First-principles data

Calculations on ordered Al$_{0.5}$Ga$_{0.5}$N (#156) (+1.2% uniaxial strain along [0001]) with GW (G₀W₀@PBE) yield a theoretical band gap of 4.2 eV. With DFT-LDA, we obtain for CoSn2 (I4/mcm) (+3% uniaxial strain along [100]) a theoretical band gap of 0.0 eV.